DFT results

wurtzite GaN [P63mc], Fe on Ga's site next to a vacancy of Ga, charge -2, spin 3, about C1 symmetry, nucleus: Ga with 4 N at 1.90 to 1.96 Å, 3.17 Å from the atom with the most spin by HSE06 (remark: the isotropic part lacks core polarization) → gallium-69 hyperfine parameter along the principal axis of weakest coupling -7.59 MHz, ⁶⁹Ga principal hyperfine coupling constant (second largest in magnitude) -10.4 MHz, ⁶⁹Ga principal hyperfine coupling constant (largest in magnitude) -11.4 MHz
beta-Ga2O3 [C2/m], interstitial C, charge +3, spin 1/2, about Cs symmetry, nucleus: Ga with 6 O at 1.92 to 2.10 Å, 4.59 Å from the atom with the most spin by HSE06 (remark: this charge is never the stable one; the isotropic part lacks core polarization) → gallium-69 hyperfine parameter along the principal axis of weakest coupling 19.8 MHz, ⁶⁹Ga principal hyperfine coupling constant (second largest in magnitude) 19.8 MHz, ⁶⁹Ga principal hyperfine coupling constant (largest in magnitude) 22.9 MHz